DFT results

With r2SCAN+rVV10, we obtain for the reaction O-H* + Hf(OiPr)4 → O-Hf(OiPr)3* + iPrOH (Hf(OiPr)4 = tetraisopropoxohafnium) at a full inhibitor layer of (dimethylamino)trimethylsilane (bound by SiMe3(NMe2) + H* → SiC3H9* + C2H7N; 2.5 per nm²) on a-HfO2 with a surface OH coverage of 6.7 per nm² (1.19 nm² of surface per supercell) (remark: a surface atom is drawn up, over an unknown barrier; one patch of a glass that a learned potential made) a shorter reacting H–O bond distance at the saddle point of 1.16 Å, a transition-state H-O distance of the reacting pairs, longer of the two of 1.28 Å, a shorter reacting Hf–O bond distance at the saddle point of 2.15 Å and a transition-state Hf-O distance of the reacting pairs, longer of the two of 2.15 Å.